Simulation summary

Calculations on the (11-20) surface plane of Cs₃RbNa₂As₂ [P3m1, #156] (thickness t = 8.1 Å) with WC (remark: doubtful) yield a work function of 1.33 eV.

With rSCAN, we obtain for α-MoB2 [P6/mmm] a density of states N(E) averaged over approximately EF ± 0.4 eV of 0.474 states/eV per atom.

With HSE, we obtain for RbNbO3 [R3m] an average electron effective mass of 1.26 m_e.

Calculations on Hf on the Pb site (Hf_{Pb}) in PbO₂ [Pnma, #62] (site fraction 1/8) with DFT-LDA (remark: doubtful: the average over energy may be far from the value at the Fermi level itself, and can even change the other way) yield a density of states N(E) averaged over approximately EF ± 0.4 eV of 0.410 states/eV per atom.

With HSE, we obtain for the (001) surface of Tl2RuCl2Br4 [C2/m] (5.8 Å film) a largest single-site spin moment (m_max) of 1.630 μB.

Calculations on Cl on the Br site (Cl_{Br}) (next to 1 Pd) in Cs₂PdHgBr₆ [I4/mmm, #139] (site fraction 1/24) with SCAN+rVV10 (remark: doubtful: it includes the strain energy of another functional's geometry) yield an energy of substitution of -0.23 eV.

With r²SCAN, we obtain for Cs₂PdS₂ [Cmc2₁, #36] an orientationally averaged effective hole mass (harmonic average) of 1.444 m_e.

Calculations on the (100) surface plane of In₂Ga₂AlAs₅ [I-4m2, #119] (thickness t = 8.2 Å) with DFT-LDA (remark: doubtful: it includes the strain energy of another functional's geometry) yield an E_surf of 0.75 J/m2.